Task: estimate the r2SCAN+rVV10 result for a Mo3Ru2Ni(11-20) slab in P-6m2, no. 187 (4.1 Å slab).
Answer: vacuum work function 4.20 eV

Q: What does DFT (PBEsol) give for MnSn4Te5 in I4, no. 79 (remark: not the ground state)?
A: The incompressibility is 45 GPa.

Task: estimate the mBEEF result for a ScAl2(11-20) slab in P6/mmm, no. 191 (11.1 Å slab) (remark: doubtful).
Answer: density of states within about 0.2 eV of the Fermi energy 0.500 states/eV per atom

Task: estimate the MS-B86bl result for a (110) film of YScPd2 (about 7 Å thick, with Cu for the outermost Pd).
Answer: density of states within about 0.2 eV of the Fermi energy 0.901 states/eV per atom